Calculated properties

The Mg$_{\mathrm{Si}}$–O$_{\mathrm{C}}$ pair in 4H-CSi (4H polytype, charge +1, spin 1/2, on the hexagonal site of C and the quasi-cubic site of Si, about C1 symmetry, nucleus: C with 3 Si at 1.85 to 1.86 Å and 1 Mg at 2.16 Å, with the most spin) was studied in HSE, where its smallest-magnitude principal component of the carbon-13 HFC tensor equals -6.20 MHz, its ¹³C hyperfine tensor eigenvalue with the second-largest absolute value equals -6.24 MHz, its A(¹³C) principal value (largest in magnitude) equals 140 MHz and its core-polarization contribution to the ¹³C isotropic hyperfine coupling constant equals -56.0 MHz.
Ir on C's site in C (Fd-3m) (charge 0, spin 1/2, about C3v symmetry, nucleus: C with 4 C at 1.50 to 1.56 Å and 1 Ir at 2.50 Å, 2.5 Å from the atom with the most spin, mean of 3 alike) was studied in HSE, where its smallest-magnitude principal component of the carbon-13 HFC tensor equals -14.3 MHz, its ¹³C hyperfine tensor eigenvalue with the second-largest absolute value equals -16.1 MHz, its A(¹³C) principal value (largest in magnitude) equals -16.8 MHz and its core-polarization contribution to the ¹³C isotropic hyperfine coupling constant equals 2.10 MHz.
Within HSE, C on O's site next to C on O's site in HfZrO4 (Pc) (polar orthorhombic phase, Hf and Zr in alternate (001) planes, charge -1, spin 1/2, on the O site with 2 Hf and 2 Zr at a mean 2.19 Å and the O site with 2 Hf and 2 Zr at a mean 2.19 Å, about C1 symmetry, nucleus: C with 1 C at 1.46 Å, 2 Zr at 2.16 to 2.17 Å and 2 Hf at 2.33 to 2.48 Å, part of the defect, 1.46 Å from the atom with the most spin) (remark: this charge is never the stable one) is found to have a smallest-magnitude principal component of the carbon-13 HFC tensor of -18.4 MHz, a ¹³C hyperfine tensor eigenvalue with the second-largest absolute value of -20.5 MHz, an A(¹³C) principal value (largest in magnitude) of 32.4 MHz and a core-polarization contribution to the ¹³C isotropic hyperfine coupling constant of -18.6 MHz.
The C$_{\mathrm{O}}$–Sn$_{\mathrm{Hf}}$ pair in monoclinic HfO$_{2}$ (charge +1, spin 1/2, on the O site with 3 Hf at a mean 2.08 Å, about C1 symmetry, nucleus: C with 1 O at 1.41 Å, 1 Sn at 2.14 Å and 2 Hf at 2.31 to 2.33 Å, part of the defect and with the most spin) was studied in HSE (remark: this charge is never the stable one), where its smallest-magnitude principal component of the carbon-13 HFC tensor equals 28.1 MHz, its ¹³C hyperfine tensor eigenvalue with the second-largest absolute value equals 36.5 MHz, its A(¹³C) principal value (largest in magnitude) equals 224 MHz and its core-polarization contribution to the ¹³C isotropic hyperfine coupling constant equals -73.2 MHz.